Simulation summary

## monoclinic Na4GaAl2Si3O12Br(010) (Cc)
r2SCAN results
specific surface energy: 1.01 J m-2

## orthorhombic CuInSnS4(110) (Imma)
r²SCAN+rVV10 results
specific surface energy: 0.55 J m-2

## rhombohedral Sr3Ta2O8(11-23) (R-3m)
r2SCAN results
specific surface energy: 0.66 J m-2

## orthorhombic Mn6Fe2Co(011) (Amm2)
r2SCAN results
specific surface energy: 1.81 J m-2

## orthorhombic V3TcB4(001) (Pmm2)
r2SCAN results
specific surface energy: 3.37 J m-2

## orthorhombic La3BiTe2(010) (Cmmm)
r2SCAN results
specific surface energy: 0.46 J m-2

## Be2PbSiAs4 (I-4), (101) surface
r2SCAN results
specific surface energy: 0.79 J m-2

## Mn3CoB4 (Pm), (012) surface
r2SCAN results
specific surface energy: 2.12 J m-2

## orthorhombic La4SnTe3(201) (Cmmm)
r2SCAN results
specific surface energy: 0.50 J m-2

## cobaltite (CoAsS), (010) slab, spin-paired calculation
r2SCAN results
specific surface energy: 0.96 J m-2

## SrCdCl4 (I41/a), (001) surface
r2SCAN results
specific surface energy: 0.26 J m-2

## rhombohedral RbScO2(10-17) (R-3m)
r2SCAN results
specific surface energy: 0.56 J m-2

## orthorhombic BaZr2O5(010) (Pnma)
r2SCAN results
specific surface energy: 0.98 J m-2

## Cd2Mn3O8 (C2/m), (31-1) surface
r²SCAN+U results
specific surface energy: 1.04 J m-2

## Cu3Au-type MnZn3(221)
r2SCAN results
specific surface energy: 1.28 J m-2

## hexagonal Sr2Rh12Bi7(11-21) (P-6)
r2SCAN results
remark: perhaps lowered by a distortion
specific surface energy: 0.98 J m-2